Calculations on substitutional Cr on the S site in freestanding 2H-WS2 monolayer with HSE06 (remark: a hybrid suits the metal reservoir poorly; a lower bound, as the guest's own compounds aren't counted; not checked against measurements) yield a formation energy of the neutral defect, W-rich, relative to body-centred cubic Cr of 2.29 eV and a formation energy of the neutral defect, S-rich, relative to body-centred cubic Cr of 3.67 eV.

With HSE06, we obtain for Se-site SH substitutional in a freestanding trigonal-prismatic (2H) WSe2 monolayer (remark: a lower bound, as the guest's own compounds aren't counted; not checked against measurements) a formation energy when neutral (W-rich, with S from α-S and H from H2 gas) of 0.12 eV and a formation energy when neutral (Se-rich, with S from α-S and H from H2 gas) of 1.10 eV.

With HSE06, we obtain for interstitial iron within the layer of free-standing single-layer 1T-SnS2 (remark: the same atoms are lower as another defect; a hybrid suits the metal reservoir poorly; not checked against measurements) an E_form (neutral, bcc Fe reference) of 1.39 eV.

With rev-vdW-DF2, we obtain for substrate-free 1L 2H-MoSe2 with one Sn adatom (remark: not checked against measurements) a formation energy in the 0 charge state from α-Sn of 2.17 eV.

Calculations on substitutional W on the Mo site in freestanding 2H-MoTe2 monolayer with rev-vdW-DF2 (remark: a lower bound, as the guest's own compounds aren't counted; not checked against measurements) yield a formation energy of the neutral defect, Mo-rich, relative to body-centred cubic W of 0.58 eV and a formation energy of the neutral defect, Te-rich, relative to body-centred cubic W of 0.05 eV.

Calculations on Pt-substitutional Ru in freestanding ML 1T-PtSe2 with rev-vdW-DF2 (remark: a lower bound, as the guest's own compounds aren't counted; not checked against measurements) yield a defect formation energy in the neutral charge state, Pt-rich limit, hcp Ru reference of 1.38 eV and a defect formation energy in the neutral charge state, Se-rich limit, hcp Ru reference of 0.50 eV.

Calculations on Cd on Sn's site in free-standing monolayer 1T-SnSe2 with rev-vdW-DF2 (remark: a lower bound, as the guest's own compounds aren't counted; not checked against measurements) yield a defect formation energy in the neutral charge state, Sn-rich limit, hcp Cd reference of 1.21 eV and a defect formation energy in the neutral charge state, Se-rich limit, hcp Cd reference of 0.40 eV.

Calculations on Ta on Mo's site beside O on S's site in free-standing monolayer 2H-MoS2 with r2SCAN+rVV10 (remark: a lower bound, as the guest's own compounds aren't counted; not checked against measurements) yield a ΔEf(q = 0) at the Mo-rich limit, with μ_Ta set by Ta(bcc) and μ_O by O2(g) of -3.45 eV and a ΔEf(q = 0) at the S-rich limit, with μ_Ta set by Ta(bcc) and μ_O by O2(g) of -4.84 eV.

Calculations on S-substitutional As in freestanding ML 1T-PtS2 with r2SCAN+rVV10 (remark: not checked against measurements) yield a neutral defect formation energy (solid arsenic and α-sulfur references) of 1.31 eV.

Calculations on Cl on an outer site of N in free-standing monolayer MoSi2N4 with HSE06 (remark: not checked against measurements) yield a formation energy when neutral (from Cl2 gas and N2 gas) of 3.74 eV.

Calculations on Ge-substituted h-BN monolayer with an adjacent V_N, Ge on the B sublattice, free-standing with HSE06 (remark: a lower bound, as the guest's own compounds aren't counted; not checked against measurements) yield an E_f (q = 0, B-rich, μ_Ge = μ(diamond-structure Ge)) of 5.75 eV and an E_f (q = 0, N-rich, μ_Ge = μ(diamond-structure Ge)) of 5.75 eV.

With HSE06, we obtain for a free-standing 1T-ZrS2 monolayer with one Zr atom replaced by vanadium (remark: a hybrid suits the metal reservoir poorly; a lower bound, as the guest's own compounds aren't counted; not checked against measurements) a formation energy of the neutral defect, Zr-rich, relative to body-centred cubic V of 2.62 eV and a formation energy of the neutral defect, S-rich, relative to body-centred cubic V of -2.67 eV.

Calculations on 2H-WTe2 (monolayer, free-standing), defect: V_W with rev-vdW-DF2 (remark: not checked against measurements) yield an E_form (neutral, bcc W reference) of 3.23 eV.

With HSE06, we obtain for Se-substitutional F in freestanding ML 1T-ZrSe2 (remark: depends on the cell's size; a lower bound, as the guest's own compounds aren't counted; not checked against measurements) an E_f (q = 0, Zr-rich, μ_F from F2 gas) of -4.53 eV and an E_f (q = 0, Se-rich, μ_F from F2 gas) of -2.18 eV.

With rev-vdW-DF2, we obtain for S on Se's site in free-standing monolayer GaSe (remark: a lower bound, as the guest's own compounds aren't counted; not checked against measurements) a neutral-state formation energy at Ga-rich chemical potentials, with alpha-phase sulfur as the S source of -1.26 eV and a neutral-state formation energy at Se-rich chemical potentials, with alpha-phase sulfur as the S source of -0.20 eV.

With rev-vdW-DF2, we obtain for an adatom of Fe on free-standing monolayer phosphorene (remark: the same atoms are lower as another defect; not checked against measurements) an E_form (neutral, bcc Fe reference) of 1.82 eV.